1. amorphous SiO2 with 4.1 OH/nm², band of the antisymmetric Si-O stretch of O bonded to two Si (one mode per cell) at the reacting site after the step O-H* + SiMe3(NC4H8) → O-SiMe2(NC4H8)* + CH4, 1.5 nm² per periodic cell: r2SCAN+rVV10 (remark: such values missed their lab check in r2SCAN+rVV10; one small patch, and a learned potential made the glass; the product may have lower forms) harmonic wavenumber 1133 cm-1, harmonic wavenumber with D in place of H 1138 cm-1